DD-PBE0 on HSE06 geometries run on o-HfO2 (Pca2_1), W dopant on a Hf site (W_Hf), charge -2, spin 1, about C1 symmetry, nucleus: Hf with 7 O at 2.04 to 2.30 Å and 1 W at 2.88 Å, 2.88 Å from the atom with the most spin (remark: hardly checked against measurements for such a metal; this charge is never the stable one; the electron may be partly the host's own; the isotropic part lacks core polarization) finished: isotropic hyperfine coupling constant of ¹⁷⁷Hf = -8.89 MHz, ¹⁷⁷Hf anisotropic hyperfine parameter b (A∥ = a + 2b) = -0.87 MHz